Calculated properties

a mean-field microkinetic model on rev-vdW-DF2 (worse than guessing on published processes) predicts that thermal ALD of Mo₅Si₃ on Si-terminated Mo₅Si₃(110) from Mo((CH₃)₃CN)2(N(CH₃)₂)2, then SiH₄ (doses: 10 Pa for 2 s then 100 Pa for 10 s, with 5 s purges) (remark: this model missed its lab check; growth from the precursor alone may be false; the model has no sink for the precursor's carbon, so any that stays limits growth; saturation is unsure, as dense layers rebuild the surface; no growth of Mo5Si3, with solid SiC favoured; that may be false, as this functional puts deposition too far uphill) has a net Mo growth per cycle (100 °C) of 0.00 atoms/nm², a net Si growth per cycle (100 °C) of 0.00 atoms/nm², a net Mo growth per cycle (200 °C) of 0.0061 atoms/nm² and a net Si growth per cycle (200 °C) of 0.012 atoms/nm².